Q: What does r²SCAN give for rhombohedral ordered Ta₀.₅Nb₀.₅C (space group #160)?
A: The a-axis length is 3.118 Å, the c is 16.23 Å, the D_calc is 10.86 g/cm^3, the average nearest-neighbour interatomic distance is 2.212 Å and the shortest interatomic distance is 2.171 Å.